DFT results

the CoCuGa3 (11-20) surface [P3m1] (film thickness 4.1 Å) was studied in SevenNet-0 (machine-learned potential), where its specific surface energy equals 0.93 J m⁻².
the In2Ga2AlAs5 (11-20) surface [R3m] (film thickness 4.1 Å) was studied in PET-OMAD-S (machine-learned potential), where its specific surface energy equals 0.51 J m⁻².
Within GGA-PBEsol, the Ni2SbAs (11-20) surface [P-6m2] (film thickness 7.5 Å) is found to have a specific surface energy of 1.11 J m⁻².
Within MACE-MPA-0 (machine-learned potential), the B2 ruthenium monoaluminide (110) surface (film thickness 4.2 Å) is found to have a specific surface energy of 2.31 J m⁻².
the ε-FeSi-type nickel monosilicide (001) surface (film thickness 6.7 Å) was studied in WC (remark: doubtful: it includes the strain energy of another functional's geometry), where its specific surface energy equals 1.25 J m⁻².
Within GGA-PBE, the (11-20) surface plane of AgBiS2 (silver bismuth sulphide) [R-3m] (film thickness 4.0 Å) is found to have a specific surface energy of 0.18 J m⁻².
The (10-10) surface of hcp Y [P63/mmc] (6.2 Å film) was studied in r²SCAN (remark: doubtful: it includes the strain energy of another functional's geometry), where its specific surface energy equals 0.99 J m⁻².
the PtNiSi2 (010) surface [Pmn2_1] (film thickness 16.2 Å) was studied in GGA-PBE, where its specific surface energy equals 1.74 J m⁻².